First-principles data

DFT-r2SCAN predicts that trigonal V6C2N (P-31m) has a plasma frequency of 3.26 eV, a rms Fermi velocity of 3.05 ×10⁵ m/s, a resistivity times mean free path of 14.9 ×10⁻¹⁶ Ω m², a lowest plasma frequency of 2.86 eV, a highest plasma frequency of 3.93 eV and a resistivity times mean free path along best axis of 10.5 ×10⁻¹⁶ Ω m².
r²SCAN+rVV10 gives tetragonal PtLa5Te4 (I4/mmm) an absorption of a small sphere in water (400 to 700 nm) of 11 μm²/μm³ and an absorption of a small sphere in water (700 to 1350 nm) of 18 μm²/μm³.